[HSE] BN (No. 194): calculated energy gap = 5.54 eV [lab value: BN (phase not stated): band gap = 6.4 eV (300 K, indirect)]
[r²SCAN] Dy₂Si₂O₇ (No. 2): crystallographic density D_x = 6.26 g/cm^3, energy relative to competing phases = -17 meV per atom [lab value: density = 6.09 g/cm³ (type B (triclinic), powder, X-ray density)]
[HSE] Al₃GaIn₄Te₈I₄Br₄ (No. 156): calculated energy gap = 1.69 eV
[GGA-PBEsol] NbV₃O (niobium vanadium oxide) (No. 123), (102) surface plane (remark: perhaps lowered by a distortion): surface energy = 2.71 J/m²
[r2SCAN+U] ZnCoAl4O8 (F-43m): crystallographic density D_x = 4.51 g/cm^3, energy relative to competing phases = 1 meV per atom
[r2SCAN+rVV10] Cd₃ZnSe₄ (cadmium zinc selenide) (No. 215), (210) surface plane: surface energy = 0.59 J/m²
[r²SCAN] Zn3V2O8 (R-3m), temperature: 300: lattice thermal conductivity along the c axis at 300 K (BTE, r2SCAN) = 4.22 W/mK, κ_L(isotopically pure)/κ_L(natural) − 1 (r2SCAN, 300 K) = 0.6 %
[HSE] SrOs3PtSb12 (R-3): calculated E_g^dir = 0.58 eV
[r2SCAN+rVV10] Sn3Ge4Si (R3m): E_form = 0.07 eV per atom
[r2SCANh] NbVO₄ (niobium vanadium oxide) (No. 13): highest magnetic moment on any atom = 1.51 μB, spontaneous magnetization = 0.00 T, ferromagnetic stabilization energy relative to the lowest competing magnetic order = -12 meV per magnetic atom
[r²SCAN] Li₃Be₂ZnAs₃ (lithium beryllium zinc arsenide) (No. 156): net spin moment = 0.00 μB per atom
[r²SCAN] Zr3TaC4 (Pm-3m): modulus of elasticity in shear = 197 GPa, Young's modulus = 471 GPa